Simulation summary

At the r²SCAN-D4//ωB97X-D3(BJ) level, the gas-phase ion-pair formation e⁻ + WCl5(AsH3) → WCl4(AsH3)⁺ + Cl⁻ + e⁻ (remark: not checked against measurements) shows a reaction threshold energy from thermochemistry at 0 K of 6.80 eV.
At the rev-vdW-DF2 level, Cu(111) with adsorbed C2H4 and no other surface species or termination layer (associative (non-dissociative) adsorption at 1.14 nm⁻²) shows a shortest C_ads–Cu_surf bond distance of 2.24 Å.
According to harmonic transition-state theory on r²SCAN+rVV10//rev-vdW-DF2, the bond scission of adsorbed CH2OH that gives CHOH* and H* on nickel (111) (remark: the same calculation in rev-vdW-DF2 missed its lab check on barriers) has a log₁₀ of the forward rate constant kf (s⁻¹) at 200 °C of 7.8, a log₁₀ of the forward rate constant kf (s⁻¹) at 300 °C of 8.8, a log₁₀ of the forward rate constant kf (s⁻¹) at 400 °C of 9.5 and a log10(k_rev/s⁻¹) at 300 °C, per site at unit coverages of 6.3.
At the r²SCAN with HSE06 band edges level, an Ir-for-Ga substitution in wurtzite gallium(III) nitride (space group No. 186) (chemical potentials referenced to the elemental phases) (remark: not checked against measurements) shows a defect formation energy at mid-gap of 5.36 eV and an equilibrium charge state for a mid-gap Fermi level of 1 e.
According to transition-state theory on RPBE//r²SCAN+rVV10, the reaction AsH3(g) → AsH2* + H* (dissociative adsorption) at the two atoms of one dimer (bare Si and bare Si) on clean Si(001)-2×1, with one C atom in the nearest like top site that isn't bonded to the site (2.36 nm² cell) (remark: r2SCAN+rVV10 missed its lab check on barriers) has a log10 of the gas-surface reaction rate in s⁻¹ per free site at a reactant gas pressure of 1 Torr and 400 °C of 1.2, a log10 of the gas-surface reaction rate in s⁻¹ per free site at a reactant gas pressure of 1 Torr and 600 °C of 1.6, a log10 of the gas-surface reaction rate in s⁻¹ per free site at a reactant gas pressure of 1 Torr and 800 °C of 1.8, a log10 of the gas-surface reaction rate in s⁻¹ per free site at a reactant gas pressure of 1 Torr and 1000 °C of 2.0, a log10 of the surface reaction rate constant in s⁻¹, starting from the adsorbed state, at 400 °C of 9.1 and a log10 of the surface reaction rate constant in s⁻¹, starting from the adsorbed state, at 600 °C of 10.0.
At the harmonic transition-state theory on rev-vdW-DF2 level, the elementary step 1,3-cyclohexadiene* → cyclo[CH2CHCHCHCHCH]* + H* over Ru(0001) (chd: 1,3-cyclohexadiene) (remark: this method missed its lab check on barriers) shows a log₁₀ of the forward rate constant kf (s⁻¹) at 200 °C of 13.0, a log₁₀ of the forward rate constant kf (s⁻¹) at 300 °C of 13.1, a log₁₀ of the forward rate constant kf (s⁻¹) at 400 °C of 13.1, a log10(k_rev/s⁻¹) at 300 °C, per site at unit coverages of 5.3 and a log10 γ at 300 °C, γ = reaction probability per gas-surface collision of 0.0.
At the ωB97M-V/SMD//B3LYP-D4 with no outer waters level, aqueous [CuF3(OH)]²⁻ (square planar, doublet) shows a highest occupied MO energy of -9.211 eV, a LUMO energy (may be a diffuse state) of 0.913 eV, a ΔE_solv (continuum model) of -925.7 kJ/mol and a μ (center-of-mass origin) of 1.88 D.
According to r2SCAN, an O atom (bonded to 1 In and 3 Zn; 2.72 Å from the defect) at interstitial H (charge -1; as a hydroxyl; nearest metals Zn at 2.4 Å, Zn at 2.5 Å, Zn at 2.6 Å, Zn at 2.6 Å and Zn at 2.7 Å) in a-InZnO (In:Zn = 1:3) (remark: not checked against measurements; a learned potential made the glass; it may ionize in a larger cell; metals trap two of the electrons, and in HSE06 such forms are almost never as stable as charge +1; without the cell's charged background, about 0.2 eV higher per unit of positive charge; with the core hole its sign may differ) has an O 1s BE shift (initial state only) vs. mean O BE of the defect-free film of 0.24 eV and an initial-state contribution to the O 1s binding energy shift, referenced to the same atom with no defect present of -0.06 eV.